Q: What does PBEsol give for tetragonal B$_{2}$NP (P$\bar{4}$m2) (at 2 GPa)?
A: The V/N is 8.5 Å^3/atom.

Q: What does PET-OMat-S+D3(BJ) (machine-learned potential) give for monoclinic Ag$_{2}$SrBaS$_{2}$Se (Cm) (at 2 GPa)?
A: The V/N is 25.3 Å^3/atom.

Q: What does r2SCAN-L give for trigonal Ag$_{2}$Cu$_{2}$MgSr (P$\bar{3}$m1)?
A: The V/N is 20.8 Å^3/atom.

Q: What does r2SCAN give for tetragonal GaZnTiHf (I$\bar{4}$m2)?
A: The mean density of states in a window of roughly ±0.2 eV centred on E$_{F}$ is 0.734 states/eV per atom, the average band velocity magnitude at E$_{F}$ is 3.486 10⁵ m/s, the Drude plasma energy ħω_p averaged over directions is 3.771 eV, the Drude plasma frequency for light polarized in the basal plane is 4.211 eV, the c-axis Drude plasma frequency is 2.685 eV and the ρ$_{0λ}$ averaged over transport directions is 13.13 10⁻¹⁶ Ω m².